First-principles data

LDA on r2SCAN+rVV10 geometries run on freestanding (100)-oriented Hf0.5Zr0.5O2 thin film 6 cation layers thick, cut from the ferroelectric orthorhombic Pca2_1 phase, polar axis c, Hf and Zr in alternate planes, 1×2 cell, bare, doped with 1 Si for Hf per 51 Å² cell, dopants in the outermost cation layer at the face with the lower vacuum level before doping (remark: not checked against measurements; the doped film is only metastable) finished: solution energy (taking up α-cristobalite and giving off monoclinic HfO2) = -0.078 eV per Si, change on doping in the vacuum-level step (face with the higher vacuum level before doping minus face with the lower vacuum level before doping) = 0.05 eV
r2SCAN on r2SCAN+rVV10 geometries run on unsupported 6-cation-layer HfO2 (001) slab cleaved from the monoclinic P21/c phase, 2×1 cell, bare, doped with 1 Si for Hf per 53 Å² cell, dopants in the middle layers (remark: not checked against measurements) finished: solution energy (taking up α-cristobalite and giving off monoclinic HfO2) = 1.734 eV per Si, magnitude of the change on doping in the vacuum-level step = 0.13 eV
one-shot HSE06 on r2SCAN+rVV10 orbitals and geometries run on unsupported 6-cation-layer ZrO2 (-111) slab cleaved from the monoclinic P21/c phase, bare, doped with 1 Si for Zr per 44 Å² cell, dopants in the second cation layer (remark: not checked against measurements) finished: solution energy (taking up α-cristobalite and giving off monoclinic ZrO2) = 2.096 eV per Si